We ran transition-state theory on HSE06-D3(BJ)//r²SCAN+rVV10 on the reaction O-[C4H12NSi]* + Hf(OiPr)4 → O-Hf(OiPr)3* + [C4H12NSi]OiPr (Hf(OiPr)4 = tetraisopropoxohafnium) at a full inhibitor layer of bis(dimethylamino)dimethylsilane (bound by SiMe2(NMe2)2 + H* → SiC4H12N* + C2H7N; 1.7 per nm²), less one molecule per cell, on amorphous HfO2 with 6.7 OH per nm² (1.19 nm² cell, gas at 10 Pa) (remark: not checked against measurements; crowded by its periodic images; one patch of a glass that a learned potential made; with estimated vibrations) and found that its log10 of the net rate per site in s⁻¹, ignoring competing reactions (150 °C) is -6.6, its log10 of the net rate per site in s⁻¹, ignoring competing reactions (250 °C) is -3.8 and its log10 of the net rate per site in s⁻¹, ignoring competing reactions (350 °C) is -4.3.